DFT results

Calculations on NaTi2(PO4)3 (R-3c) with r2SCAN meta-GGA yield a strongest Raman line of 1007 cm-1, a strongest Raman line percent of area of 22, a strongest Raman line efficiency of 300 ×10⁻⁹ per cm per sr, a total Raman efficiency of 1300 ×10⁻⁹ per cm per sr and a mean electronic permittivity of 3.52. Calculations on Ca2 Hf7 O16 (#148) with r2SCAN meta-GGA yield a strongest Raman line of 283 cm-1, a strongest Raman line percent of area of 14, a strongest Raman line efficiency of 48 ×10⁻⁹ per cm per sr, a total Raman efficiency of 350 ×10⁻⁹ per cm per sr and a mean electronic permittivity of 4.23.